Calculated properties

BaVSe3 (P21/m, No. 11) by r²SCAN+rVV10 shifted to the HSE06 gap => principal refractive index at 589 nm (45° from a) 3.15, 589 nm refractive index for polarization 26° off the c-axis 3.50, refractive index n along [010] at λ = 589 nm 3.65
LiSr3AuO6 (R-3c, No. 167) by r2SCAN => E_hull 0.0 meV atom⁻¹, E_coh per atom 4.59 eV per atom, crystallographic density Dx 6.19 g/cc, formation enthalpy with spin-orbit coupling -2.121 eV per atom